First-principles data

## Ir(acac)3* → Ir(acac)2* + acac* on H-precovered Ir(211) (5.5 H/nm²), 1.82 nm² cell, acac: acetylacetonate
rev-vdW-DF2 results
remark: DFT didn't follow the whole path
r(Ir···O) of the scissile bond in the transition structure: 2.72 Å
modulus of the imaginary harmonic frequency of the transition structure on a rigid slab: 81 cm^-1
net QTAIM charge on the adsorbate in the transition state: -0.07 e
change in forward activation energy on including zero-point energy: -0.12 eV